AlSrSiO₄F [C2/c, No. 15] by PBEsol -> enthalpy of formation -3.2 eV per atom
Al4AsBi3 [Pmm2] by MACE-MPA-0 (machine-learned potential) -> enthalpy of formation 0.0 eV per atom
InAlZnTi₃ [I4/mmm, No. 139] by PBEsol -> enthalpy of formation -0.3 eV per atom
AgAuTlBiCl6 [R3] by SG4 (remark: doubtful: it includes the strain energy of another functional's geometry) -> enthalpy of formation -0.6 eV per atom
ZnMg₂S₂Te [Cmc2₁, No. 36] by HSE06 -> enthalpy of formation -1.2 eV per atom
Cu₂Ni₃Y [P6/mmm, No. 191] by HSE06 -> enthalpy of formation -0.2 eV per atom
Al₂Ga₂PSbAs₂ [Fmm2, No. 42] by MS2 -> enthalpy of formation -0.4 eV per atom
H2AlCoO4 [Cm] by r²SCAN+rVV10 -> enthalpy of formation -1.9 eV per atom
AlInTe₃ [C2/m, No. 12] by BEEF-vdW -> enthalpy of formation -0.3 eV per atom
CaAg2As2 [I4/mmm] by PBEsol -> enthalpy of formation -0.4 eV per atom
WMgN₂ [P6₃mc, No. 186] by BEEF-vdW -> enthalpy of formation -0.5 eV per atom
Y2CoNiB2N2 [P-4m2] by WC (remark: doubtful: it includes the strain energy of another functional's geometry) -> enthalpy of formation -1.2 eV per atom
CuRuRhTa [F-43m, No. 216] by r²SCAN+rVV10 -> enthalpy of formation -0.3 eV per atom
Ti4NbMo3C4 [R3m] by PBEsol -> enthalpy of formation -0.5 eV per atom
Ni₂TiZrGe₄ [P4mm, No. 99] by rev-vdW-DF2 -> enthalpy of formation -0.5 eV per atom
Li₆Br₂I₃Cl [P1, No. 1] by r2SCAN -> enthalpy of formation -1.7 eV per atom
TaW4Ti [Cmm2] by vdW-DF (remark: doubtful: it includes the strain energy of another functional's geometry) -> enthalpy of formation 0.0 eV per atom
In₅N₂PSbAs [Cm, No. 8] by r2SCAN -> enthalpy of formation -0.1 eV per atom
TiGaTa2C4 [P2/m] by PET-MAD-S 1.6 (machine-learned potential) -> enthalpy of formation -0.4 eV per atom
Hf3Ti6CN2 [C2/m] by AM05 -> enthalpy of formation -1.0 eV per atom
Al₂GaInN₃As [Pm, No. 6] by r2SCAN -> enthalpy of formation -0.5 eV per atom
AgNaO [Cmme, No. 67] by PBEsol -> enthalpy of formation -0.8 eV per atom
barium sulphate (BaSO₄) [I4₁/amd, No. 141] by LDA -> enthalpy of formation -2.5 eV per atom [experiment: BaSO4 (Pnma): formation enthalpy = -1464.4 kJ/mol, or -2.5296 eV/atom (298 K)]
Zr2TiSSe5 [Cm] by r2SCAN (remark: doubtful: it includes the strain energy of another functional's geometry) -> enthalpy of formation -1.5 eV per atom
Ga₃Ni₂Co [P4/mmm, No. 123] by HSE06 -> enthalpy of formation -0.3 eV per atom
AgMgSrSi₂ [I-4m2, No. 119] by r2SCAN -> enthalpy of formation -0.4 eV per atom
Sr4Zn [I4/m] by r2SCAN -> enthalpy of formation -0.1 eV per atom
AuPtRhMg [Pmmm, No. 47] by r2SCAN -> enthalpy of formation -0.4 eV per atom
AgRh₂Sc₃ [P4/mmm, No. 123] by rev-vdW-DF2 -> enthalpy of formation -0.8 eV per atom
Ga₃ZnCa [I-4m2, No. 119] by r2SCAN -> enthalpy of formation -0.4 eV per atom
gallium(II) selenide (GaSe) [Pnnm, No. 58] by r²SCAN+D4 -> enthalpy of formation -0.6 eV per atom [experiment: GaSe (phase not stated): formation enthalpy = -38 kcal/mol (298 K)]
CuRh₂Si [Fm-3m, No. 225] by PET-OMAD-S (machine-learned potential) -> enthalpy of formation -0.6 eV per atom